MACE-MPA-0 (machine-learned potential) gives Ca3LaMg4 (110) in P4/mmm, no. 123 (13.8 Å thick) a surface energy of 0.56 J/m².

DFT (PBEsol) predicts that HfNiSi2Ta (010) in C2/m, no. 12 (5.7 Å thick) has a surface energy of 2.67 J/m².

PBEsol+SOC predicts that rock salt PoSr (001) (16.9 Å thick) (remark: doubtful: it includes the strain energy of another functional's geometry) has a surface energy of 0.31 J/m².

DFT (PBEsol) predicts that LaPt2Zn2 (100) in I4/mmm, no. 139 (6.0 Å thick) has a surface energy of 1.34 J/m².

DFT (PBEsol) predicts that MoZn3 (111) in Pm-3m, no. 221 (11.0 Å thick) has a surface energy of 2.05 J/m².

hybrid DFT (HSE06) gives the (11-20) surface of Y3AuZn2 in P-3m1 (5.0 Å film) (remark: doubtful: it includes the strain energy of another functional's geometry) a surface energy of 1.13 J/m².

MEAM (force field) predicts that Co3V (0001) in P63/mmc, no. 194 (12.0 Å thick) has a surface energy of 2.12 J/m².

DFT (PBEsol) gives the (110) surface of Y3AlN in Cmcm (6.8 Å film) a surface energy of 1.25 J/m².

DFT (r2SCAN) predicts that MoN4Nb2Zr (11-20) in P3m1, no. 156 (4.5 Å thick) has a surface energy of 2.24 J/m².

SevenNet-0+D3(BJ) (machine-learned potential) gives the (110) surface of SrReF6 in Fm-3m (9.2 Å film) a surface energy of 0.55 J/m².

HISS+SOC gives ordered CdS0.8Se0.2 (100) in I-4, no. 82 (4.6 Å thick) (remark: doubtful: it includes the strain energy of another functional's geometry) a surface energy of 0.68 J/m².

hybrid DFT (HSE06) predicts that Co5Ge3 (10-11) in P63/mcm, no. 193 (7.4 Å thick) (remark: doubtful: it includes the strain energy of another functional's geometry) has a surface energy of 1.06 J/m².

vdW-DF-cx gives the (111) surface of Pd3Ag in Pm-3m (6.8 Å film) (remark: doubtful: it includes the strain energy of another functional's geometry) a surface energy of 1.74 J/m².

BLYP predicts that CoFeRh2 (100) in I-4m2, no. 119 (7.3 Å thick) (remark: doubtful: it includes the strain energy of another functional's geometry) has a surface energy of 1.73 J/m².

HISS gives the (100) surface of Pb4CdTe5 in C2/m (15.4 Å film) (remark: doubtful: it includes the strain energy of another functional's geometry) a surface energy of 0.34 J/m².

r²SCAN+SOC predicts that Mo4TaTi2W2 (001) in C2/m, no. 12 (13.4 Å thick) (remark: doubtful: it includes the strain energy of another functional's geometry) has a surface energy of 2.69 J/m².

MS-B86bl predicts that N3O2Zr8 (110) in C2/m, no. 12 (11.0 Å thick) (remark: doubtful: it includes the strain energy of another functional's geometry) has a surface energy of 1.76 J/m².

SevenNet-l3i5 (machine-learned potential) predicts that As2Ga2InSb (100) in I-4m2, no. 119 (8.4 Å thick) has a surface energy of 0.45 J/m².

DFT-LDA predicts that CuGePSe (11-20) in R3m, no. 160 (9.6 Å thick) (remark: doubtful: it includes the strain energy of another functional's geometry) has a surface energy of 0.71 J/m².

r²SCAN+D4 predicts that the (100) surface of RbCuFCl2 in I4/mcm (3.6 Å film) has a surface energy of 0.29 J/m².

DFT (PBEsol) predicts that Hf2Sc2Zr (0001) in R-3m, no. 166 (13.0 Å thick) has a surface energy of 2.03 J/m².

DFT (r2SCAN) gives the (11-20) surface of TaNbW4 in P-3m1 (6.8 Å film) a surface energy of 3.29 J/m².

SG4 gives ordered AgTe0.5S0.5 (100) in Cmc21, no. 36 (8.9 Å thick) (remark: doubtful: it includes the strain energy of another functional's geometry) a surface energy of 0.23 J/m².

vdW-DF3-opt2 predicts that AlGa4N3P2 (100) in C2, no. 5 (7.7 Å thick) (remark: doubtful: it includes the strain energy of another functional's geometry) has a surface energy of 1.77 J/m².